Simulation summary

DFT-PBEsol gives SnSi3C2Ge2 (#25) (+2.4% (001) biaxial strain, out-of-plane dimension fixed) (remark: doubtful) an energy relative to the unstrained cell of 12.99 meV/atom.
PET-OMat-S (machine-learned potential) gives AlB3N3P (#8) (-1% [001] uniaxial strain) an energy relative to the unstrained cell of 0.859 meV/atom and a uniaxial stress, positive in tension of -3.263 GPa.